Calculated properties

electron-attachment-induced OH loss from gas-phase MoCl4(OH) giving MoCl4⁻ was studied in r2SCAN-D4//ωB97X-D3(BJ) (remark: not checked against measurements), where its thermochemical threshold energy at 0 K equals 0.15 eV.
ion-pair production in the gas phase (e + HfCl(OH)2 → Hf(OH)2⁺ + Cl⁻ + e) was studied in r2SCAN-D4//ωB97X-D3(BJ) (remark: not checked against measurements), where its thermochemical threshold energy at 0 K equals 8.19 eV.
the gas-phase dissociative electron attachment e⁻ + Nb(SH)2 → Nb(SH)⁻ + SH was studied in PBE0-D3(BJ)//ωB97X-D3(BJ) (remark: not checked against measurements; a ground state's spin is unsure), where its thermochemical threshold energy at 0 K equals 2.91 eV.
the dissociative attachment process e + SO2Br → O⁻ + SOBr in the gas phase was studied in CCSD(T)//ωB97X-D3(BJ) (remark: not checked against measurements), where its thermochemical threshold energy at 0 K equals 2.30 eV.
the gas-phase dissociative ionization e⁻ + TaCl3(OtBu) → TaCl3 + OtBu⁺ (rearranged) + 2 e⁻ was studied in PBE0-D3(BJ)//ωB97X-D3(BJ) (remark: not checked against measurements; a ground state's spin is unsure), where its thermochemical threshold energy at 0 K equals 10.56 eV.
Within ωB97M-V//ωB97X-D3(BJ), CF3C(O)CF2⁻ formation by electron attachment to gas-phase (CF3)2CO with loss of a neutral fluorine atom (parent molecule: hexafluoroacetone) (remark: not checked against measurements) is found to have a thermochemical threshold energy at 0 K of 2.37 eV.
Within ωB97M-V//ωB97X-D3(BJ), the gas-phase dissociative ionization e⁻ + GeMe2Et → GeMe2⁺ + C2H5 + 2 e⁻ (remark: not checked against measurements) is found to have a thermochemical threshold energy at 0 K of 9.67 eV.
Within r2SCAN-D4//ωB97X-D3(BJ), the gas-phase dissociative ionization e⁻ + SiEt(NMe2)2 → Si(NMe2)2 + C2H5⁺ + 2 e⁻ (remark: not checked against measurements) is found to have a thermochemical threshold energy at 0 K of 9.89 eV.